Within DFT-r2SCAN, a Ga atom (bonded to 5 O; 3.89 Å from the defect) at interstitial H (charge -1; as H on metal; nearest metals In at 1.8 Å, In at 2.0 Å, Ga at 2.8 Å, Ga at 2.8 Å and In at 3.2 Å) in amorphous In-Ga oxide (In:Ga = 1:5) (remark: not checked against measurements; a learned potential made the glass; usually not the lowest form at this charge; includes a lasting rearrangement of the glass; without the cell's charged background, about 0.2 eV higher per unit of positive charge; with the core hole its sign may differ) is found to have a Ga 1s BE shift (initial state only) vs. mean Ga BE of the defect-free film of -0.39 eV and a Ga 1s BE shift (initial state only, same atom, defective minus pristine) of -0.20 eV.